According to r2SCAN ΔSCF on r2SCAN+rVV10 geometries, a C atom (in C5HF6O2; bonded to 3 F and C; C-F 1.34 to 1.35 Å, C-C 1.51 Å) of reacted hexafluoroacetylacetone (enol) (split into C5HF6O2 (on Hf and O) and H (on O)) on bare, unpassivated (001) surface of the monoclinic polymorph of HfO2 (coverage 0.95 per nm²) (remark: not checked against measurements; the surface is metastable, as it has a lower form; other products may be lower) has a C 1s core-level shift with respect to the C atom of gaseous hexafluoroacetylacetone that is bonded to 3 F and C and lies 1.34, 1.34, 1.34 and 1.52 Å from its heavy neighbours of -2.10 eV, an initial-state part of the C 1s shift (relative to C bonded to 3 F and C in gaseous Hhfac, 1.34, 1.34, 1.34 and 1.52 Å from its heavy neighbours) of -1.09 eV and a final-state (screening) part of the C 1s shift (relative to C bonded to 3 F and C in gaseous Hhfac, 1.34, 1.34, 1.34 and 1.52 Å from its heavy neighbours) of -1.01 eV.
At the PBEsol ΔSCF on r2SCAN+rVV10 geometries level, a C atom (in CH5GaN; bonded to 3 H and Ga) of the adsorbed product of the step O-GaMe2* + NH3 → O-GaMe(NH2)* + CH4 (earlier: GaMe3 binds at O-H and loses Me as CH4) on silanol-terminated SiO2 (α-cristobalite, (101) face) with 4.9 single ≡Si–OH sites per nm² (coverage 0.61 per nm²) (remark: not checked against measurements; the product may have lower forms) shows an EB(C 1s) − EB(C 1s, C bonded to 3 H and Ga in gas-phase GaMe3) of 0.38 eV.
At the PBEsol ΔSCF on r2SCAN+rVV10 geometries level, a C atom (in C3H9Si; bonded to 3 H and Si; one of 3 alike) of reacted SiMe3Cl (split into C3H9Si (on O) and Cl (on La)) on hydroxylated h-La2O3(0001) with 10.0 OH nm⁻² (coverage 0.83 per nm²) (remark: not checked against measurements; one of several forms of this termination; the surface is metastable, as it has a lower form; other products may be lower; a little less sure, as it converged slowly) shows a C 1s core-level shift with respect to C bound to 3 H and Si in gaseous trimethylchlorosilane of -2.37 eV.
According to r2SCAN ΔSCF on r2SCAN+rVV10 geometries, a C atom (bonded to 3 H and Al; one of 2 alike) of intact adsorbed AlMe2Cl on a-Si3N4 terminated by F (4.3 nm⁻²) and NH (4.3 nm⁻²) (coverage 0.86 per nm²) (remark: not checked against measurements; one small patch, and a learned potential made the glass; the surface is metastable, as it has a lower form) has a C 1s XPS chemical shift vs. gas-phase Al(CH3)2Cl (its C bonded to 3 H and Al) of -2.20 eV, a ΔEIS(C 1s) vs. C bonded to 3 H and Al in gaseous AlMe2Cl of -1.32 eV and a ΔBE_final(C 1s) vs. gas-phase AlMe2Cl, C with 3 H and Al neighbours of -0.88 eV.